First-principles data

An O atom (neighbours Ga at 1.82 Å (which has 4 O), Ga at 1.85 Å (5 O), Zn at 2.10 Å (5 O); 3.34 Å from the defect) at an O vacancy holding one H (charge +1; as H on metal; the missing O was bonded to 2 In and 2 Zn; nearest metals In at 2.1 Å, In at 2.3 Å, Zn at 2.5 Å, Zn at 3.1 Å and In at 3.7 Å) in amorphous 2:1:2 indium-gallium-zinc oxide was studied in HSE06 ΔSCF on r2SCAN geometries (remark: not checked against measurements; a learned potential made the glass; without the cell's charged background, about 0.2 eV higher per unit of positive charge), where its O 1s XPS binding energy shift vs. the mean over O atoms in the defect-free film equals -0.18 eV.
The coherent twin interface on the (111) plane in SiC in F-43m (a rotation twin) was studied in PBEsol on r2SCAN geometries (remark: not checked against measurements), where its planar fault energy equals -14.0 mJ/m².
wurtzite Al0.75Sc0.25N with hafnium substituted on 6.25% of cation sites and a compensating cation-vacancy concentration of 2.08% of cation sites ((0001) film at 0% biaxial strain, one quasi-random Al32Sc12Hf3N48 cell) was studied in r2SCAN+rVV10, where its mean Bader net atomic charge on aluminum equals 2.50 e, its mean Bader net atomic charge on scandium equals 1.89 e, its mean Bader net atomic charge on hafnium equals 2.36 e and its mean Bader net atomic charge on nitrogen equals -2.28 e.
Within transition-state theory on r2SCAN+rVV10, hexafluoroacetylacetone (enol) adsorbed on amorphous HfO2 with 6.7 OH per nm² (1.19 nm² cell) (remark: not checked against measurements; one patch of a glass that a learned potential made) is found to have an Arrhenius E_des for intact molecular desorption at 250 °C of 1.08 eV, a log10 of the pre-exponential factor for molecular desorption in s⁻¹ at 250 °C of 18.1, a log10 of the molecular desorption rate constant in s⁻¹ at 150 °C of 5.1, a log10 of the molecular desorption rate constant in s⁻¹ at 250 °C of 7.6, a log10 of the molecular desorption rate constant in s⁻¹ at 350 °C of 9.3 and a log10 of the molecular desorption rate constant in s⁻¹ at 450 °C of 10.4.
the gas-phase dissociative electron attachment e⁻ + ZnH(iPr) → ZnH + iPr⁻ was studied in CCSD(T)//ωB97X-D3(BJ) (remark: not checked against measurements), where its thermodynamic threshold (T = 0 K) equals 3.08 eV.
Within r2SCAN+rVV10, the reaction O-H* + TiCl4 → O-TiCl3* + HCl on O-covered TiN(111) (1 ML O in the sites the next N layer would occupy), 1/3 of the O carrying H (0.93 nm² cell) (remark: a structure isn't fully relaxed) is found to have a d_TS(H–Cl) of the bond formed in the reaction of 1.33 Å, a d_TS(Ti–O) of the bond formed in the reaction of 1.86 Å, a d_TS(O–H) of the bond cleaved in the reaction of 1.66 Å, a d_TS(Ti–Cl) of the bond cleaved in the reaction of 3.19 Å, a lower bound on ν_imag of the transition state of 77 cm-1 and a zero-point energy correction to the transition-state energy relative to the separated reactants of -0.09 eV.
An In atom (neighbours O at 2.03, 2.12 and 2.17 Å; H at 1.71 Å; nearest metal Zn at 3.03 Å; 1.71 Å from the defect) at an O vacancy holding two H (charge 0; as two H on metals; the missing O was bonded to 2 In and 1 Zn; nearest metals In at 2.1 Å, In at 2.5 Å, Zn at 2.5 Å, Zn at 2.6 Å and Zn at 3.7 Å) in low-density amorphous structure of InGaZnO4 at 4.75 grams per cubic centimetre was studied in HSE06 on r2SCAN geometries (remark: such values missed their lab check, which had only other elements; a learned potential made the glass), where its C_Q(¹¹⁵In) equals -474 MHz and its asymmetry parameter of the nuclear quadrupole interaction equals 0.12.
Within r2SCAN, Mg on Rh's site at the intrinsic stacking fault on (111) in Rh in Fm-3m (remark: not checked against measurements) is found to have a segregation energy at the site closest to the fault plane (negative = bound) of -0.202 eV.
Within CCSD(T)//ωB97X-D3(BJ), gaseous AlMeBr (name: bromo(methyl)aluminium) (remark: not checked against measurements) is found to have a VIE of 7.72 eV, a vertical EA of 1.29 eV, an electron affinity (adiabatic) of 1.71 eV and a vertical detachment energy of the anion of 2.09 eV.
LaNiP in P63/mmc (r2SCAN structure) was studied in LAK, where its Sharvin conductance per unit area through the (0001) plane equals 0.160 ×10¹⁵ S/m², its Sharvin conductance per unit area through the (10-10) plane equals 0.325 ×10¹⁵ S/m², its Sharvin conductance per unit area through the (11-20) plane equals 0.325 ×10¹⁵ S/m² and its Sharvin conductance per unit area through the (10-11) plane equals 0.319 ×10¹⁵ S/m².
the gas-phase reaction GeMe2 → GeMe + Me was studied in a collision-limit estimate on ωB97M(2)//PBE0-D3(BJ) (remark: not checked against measurements; a structure keeps a stray imaginary mode), where its log10 of an upper bound on the high-pressure rate constant in s⁻¹ at 200 °C equals -12.5, its log10 of an upper bound on the high-pressure rate constant in s⁻¹ at 300 °C equals -7.3 and its log10 of an upper bound on the high-pressure rate constant in s⁻¹ at 400 °C equals -3.6.
An H atom (neighbours Ga at 1.56 Å (which has 3 O), In at 2.42 Å (5 O); nearest O at 2.43 and 2.55 Å) at interstitial H (charge -1; as H on metal; nearest metals Ga at 1.6 Å, Ga at 2.4 Å, In at 2.4 Å, Zn at 2.5 Å and Zn at 3.2 Å) in amorphous 1:1:2 indium-gallium-zinc oxide was studied in HSE06 on r2SCAN geometries (remark: such values missed their lab check, which had only other elements; a learned potential made the glass; usually not the lowest form at this charge), where its NQCC C_Q for ²H equals 0.073 MHz and its asymmetry parameter of the nuclear quadrupole interaction equals 0.02.
a single Mo atom on free-standing 1L 1H-MoS2 with one S vacancy in the upper face at ε = +6% (biaxial tension) was studied in RPBE on r2SCAN+rVV10 geometries (remark: the same calculation in r2SCAN+rVV10 missed its lab check), where its binding energy at the most stable site, relative to the free atom (positive = bound) equals 4.52 eV, its energy at the top of the pass-through barrier, relative to the atom far from the sheet equals -3.29 eV, its energy change from an adatom on the pristine sheet to the most stable site equals -3.15 eV and its ΔE_TS for passing through the sheet (ref. adatom on pristine sheet) equals -1.92 eV.
Co/Si-terminated CoSi(100) with adsorbed CH3CH(CH3)NCHCNCH(CH3)CH3 was studied in rev-vdW-DF2, where its shortest N–Si bond length between adsorbate and surface equals 1.81 Å, its shortest C–Co bond length between adsorbate and surface equals 1.94 Å, its shortest N–Co bond length between adsorbate and surface equals 2.02 Å, its length of the longest C-C bond within the adsorbed species equals 1.53 Å and its longest carbon-nitrogen bond length in the adsorbate equals 1.49 Å.
The Si_Ga-Fe_Ga associate in wurtzite GaN in P63mc (charge +1, C1 symmetry, local vibrational mode: the highest of 7, mainly a stretch of N-Si) was studied in RPBE at r2SCAN's lattice (remark: may lie within the host's longitudinal optical band), where its harm. freq. equals 779 cm-1.
gaseous MgCl(OSiMe3) (name: chloro(trimethylsiloxo)magnesium) was studied in ωB97M-V//ωB97X-D3(BJ), where its C 2p component of the MO emptied upon vertical ionization equals 50 %, its O 2p component of the MO emptied upon vertical ionization equals 33 %, its Si 3p component of the MO emptied upon vertical ionization equals 5 %, its H 1s component of the MO emptied upon vertical ionization equals 5 % and its r_rms (ionized orbital, vertical ionization) equals 1.9 Å.